Calculated properties

Q: What does ωB97X-D3(BJ) give for gaseous GaH2(hmds) (name: (bis(trimethylsilyl)amido)dihydridogallium)?
A: The Hirshfeld charge on Ga is 0.46 e, the Hirshfeld charge on each terminal H atom bonded to the central Ga is -0.12 e and the Hirshfeld group charge of the hmds ligand is -0.22 e.

Q: What does r2SCAN+rVV10//rev-vdW-DF2 give for NH3 adsorbed on Al/Cu-terminated θ-CuAl2(101) (remark: the same calculation in rev-vdW-DF2 missed its lab check)?
A: The adsorption energy E_ads (negative = bound) is -1.02 eV.

Q: What does r2SCAN molecular dynamics give for the recoil ejection of GeCl from the surface of Cl-terminated Si0.5Ge0.5(100)-(2×1) (one Cl per dimer atom) (1.22 nm² cell, 0 K, one simulation of a 7.903 eV kick along the outward normal to the whole GeCl unit, which is anchored by 3 Ge-Si bonds and whose Ge sits 2.09 Å below the top atom)?
A: The instantaneous restoring force experienced by the GeCl moiety at time 14.89 fs is 3.08 eV/Å, the instantaneous restoring force experienced by the GeCl moiety at time 30.23 fs is 4.07 eV/Å, the instantaneous restoring force experienced by the GeCl moiety at time 47.64 fs is 2.85 eV/Å, the instantaneous restoring force experienced by the GeCl moiety at time 72.06 fs is 1.33 eV/Å, the instantaneous restoring force experienced by the GeCl moiety at time 95.91 fs is 1.16 eV/Å and the instantaneous restoring force experienced by the GeCl moiety at time 127.71 fs is 0.91 eV/Å.

Q: What does harmonic transition-state theory on r2SCAN+rVV10//rev-vdW-DF2 give for SiICH3* → SiCH3* + I* on the Si-terminated Mo5Si3(110) surface (remark: the same calculation in rev-vdW-DF2 missed its lab check on barriers)?
A: The log10 kf(200 °C) in s⁻¹ is 9.6, the log10 kf(300 °C) in s⁻¹ is 10.1, the log10 kf(400 °C) in s⁻¹ is 10.4 and the log10 of the backward rate constant in site⁻¹ s⁻¹ at 300 °C and unit coverages is 3.3.

Task: estimate the rev-vdW-DF2 result for the reaction Co(Me-amd)2* → Co(Me-amd)* + Me-amd* on Si-terminated CoSi2(111) precovered with 6.1 Co per nm² (1.49 nm² cell, Me-amd: N,N'-dimethylacetamidinate) (remark: this method missed its lab check on clean surfaces' barriers; the barrier may be too high, as the path starts above the reactants' lowest state; DFT didn't follow the whole path).
Answer: reaction barrier measured from the adsorbed reactant 0.87 eV and ETS relative to the gas-phase reactant -3.29 eV

Task: estimate the r²SCAN result for an O vacancy holding one H (charge 0; as H on metal; the missing O was bonded to 1 In and 3 Zn; nearest metals Zn at 1.9 Å, Zn at 2.2 Å, Zn at 2.2 Å, In at 2.7 Å and Zn at 3.1 Å) in amorphous In-Zn oxide (In:Zn = 1:5) (remark: not checked against measurements; a learned potential made the glass; it may ionize in a larger cell; this form is never the stable one in HSE06).
Answer: standard deviation of the complete electron paramagnetic resonance line shape from hyperfine coupling to indium, gallium and hydrogen nuclei 241.1 mT, standard deviation of the full EPR spectrum due to In, Ga and H hyperfine splittings excluding the largest-contributing nucleus 15.2 mT and normalized participation ratio of the spin density (~150-atom cell) 0.073

Task: estimate the r²SCAN result for an O vacancy near the interface of nitrided SiO2 on 4H-SiC(11-20) (within a-SiO2, 0.6 Å beyond interface 1, first shell of 2 Si) (remark: one site in one model; the defect moves or rebonds away from this site; the same calculation in HSE06 missed its lab check).
Answer: U_eff (q = -1) -1.24 eV

Q: What does r²SCAN give for BaF2 (barium difluoride) (Fm-3m, No. 225) (CaF2-type, under uniaxial tensile stress along [111])?
A: The deformation energy ΔE at 1% strain in tension is 0.4 meV/atom, the deformation energy ΔE at 2.5% strain in tension is 2.6 meV/atom, the deformation energy ΔE at 5% strain in tension is 10.0 meV/atom, the deformation energy ΔE at 7.5% strain in tension is 21.5 meV/atom, the deformation energy ΔE at 10% strain in tension is 36.1 meV/atom and the deformation energy ΔE at 12.5% strain in tension is 52.7 meV/atom.